First-principles data

a freestanding (101)-oriented tetragonal ZrO2 (P42/nmc) thin film with a thickness of 6 cation layers (indexed on a 3.6 × 3.6 × 5.2 Å cell, bare, doped with 1 Si for Zr per 45 Å² cell, dopants in the second cation layer) was studied in r2SCAN on r2SCAN+rVV10 geometries (remark: the same calculation in r2SCAN+rVV10 missed its lab check), where its ΔE_seg of Si from the film centre (favourable if < 0) equals -0.175 eV per Si. Within one-shot HSE06 on r2SCAN+rVV10 orbitals and geometries, an m-HfO2 (001) slab in vacuum (P21/c, 6 cation layers) (2×1 cell, bare, doped with 1 Si for Hf per 53 Å² cell, dopants in the outermost cation layer) (remark: the same calculation in r2SCAN+rVV10 missed its lab check; includes a lasting rearrangement of the host) is found to have a ΔE_seg of Si from the film centre (favourable if < 0) of -2.151 eV per Si. a free-standing (100) film of 6 cation layers cut from polar orthorhombic (Pca21) Hf0.5Zr0.5O2 (polar axis c, Hf and Zr in alternate planes, 1×2 cell, bare, doped with 1 Si for Hf per 51 Å² cell, dopants in the second cation layer at the face with the lower vacuum level before doping) was studied in LDA on r2SCAN+rVV10 geometries (remark: the same calculation in r2SCAN+rVV10 missed its lab check; the doped film is only metastable; includes the doped film's leaving its phase with the dopants in the middle), where its ΔE_seg of Si from the film centre (favourable if < 0) equals 0.130 eV per Si.